Computed values

Calculations on MgMnZrS₄ (space group Imma, #74) with r2SCAN shifted to the HSE06 gap yield a computed absorption onset energy minus bandgap of 1.06 eV, a photon energy hν at the 10 per micron onset of direct absorption of 2.32 eV, a direct optical absorption coefficient α at λ = 589 nm of 1.2 per μm and an ideal solar conversion efficiency of a 0.5 micron thick PV cell without phonon-assisted absorption of 10.9 %. With r2SCAN, we obtain for TiIrPtGa (space group I4̄m2, #119) a bare Drude plasma energy of 2.28 eV, a lowest of the three principal unscreened plasma energies of 1.58 eV, a position of the lowest plasmon resonance of 14.06 eV, a solar absorptance of an opaque sample of 45 %, a luminous transmittance T_lum for a 10 nm thin film of 17 % and a width of the hyperbolic region of 0.00 eV. With r2SCAN+SOC, we obtain for Cu₂InGaO₄ (space group P3̄m1, #164) a spin splitting of the valence band of 0.00 meV, a spin-splitting parameter α of the valence band of 0.00 eV Å, a spin splitting of the conduction band of 0.00 meV and a conduction-band spin-splitting coefficient α of 0.00 eV Å. Calculations on PaVCl₆ (space group C2/m, #12) with r2SCAN+U+rVV10 yield a formation energy of -1.94 eV per atom.